DFT results

[r²SCAN] Ni3In (Pm-3m), spins alternating (111) planes: total magnetic moment per atom = 0.00 μB per atom
[r²SCAN] Zn6AgRuSr2 (C2/m): electronic density of states near the Fermi level (within about 0.2 eV) = 0.403 states/eV per atom
[PBEsol+DMFT] PtNi4Co2Mn (Fmm2): calculated E_g = 0.00 eV
[GGA-PBEsol] Ti4VIn3 (I4/mmm), +1% uniaxial strain along [100]: electronic density of states near the Fermi level (within about 0.2 eV) = 0.625 states/eV per atom, total energy per atom referenced to zero strain = 0.537 meV/atom, uniaxial stress σ (positive in tension) = 0.968 GPa
[LDA] Ru6Co6CuNi3 (Fmm2) (remark: doubtful: it includes the strain energy of another functional's geometry): heat of formation = 0.18 eV atom⁻¹
[GGA-PBEsol] AlVHf2 (P4/mmm), on the lattice of Hf2VIn: reflectance (589 nm) = 57.37 %, refractive index n (λ = 589 nm) = 4.551, optical extinction coefficient at a wavelength of 589 nm = 3.449, refractive index n (λ = 193 nm) = 1.213, optical extinction coefficient at a wavelength of 193 nm = 2.073
[r²SCAN] ordered In0.25Al0.5Ga0.25P0.75Sb0.25 (Ima2): heat of formation = -0.43 eV atom⁻¹
[HSE06] Ga5AlAs4Sb2 (P3m1): calculated smallest direct gap = 0.366 eV